First-principles data

crystal	case	theory	remark	result
silicon (Si)	Sb–Sn defect pair (SbSi–SnSi), charge +1, atom: Sb with 3 Si at 2.54 Å and 1 Sn at 2.74 Å, part of the defect	PBEsol ΔSCF on r²SCAN geometries	such values missed their lab check, which had only other elements; one k-point can split like atoms by about 0.3 eV	Sb 3d core-level binding energy shift relative to substitutional Sb on the Si site in charge state +1 -0.13 eV
cassiterite (tin dioxide)	In–Sb defect pair (InSn–SbSn), charge 0, atom: Sb with 6 O at 1.96 to 2.01 Å, part of the defect	HSE06 ΔSCF on r²SCAN geometries	such values missed their lab check, which had only other elements	Sb 3d core-level binding energy shift relative to substitutional Sb on the Sn site in charge state +1 -0.51 eV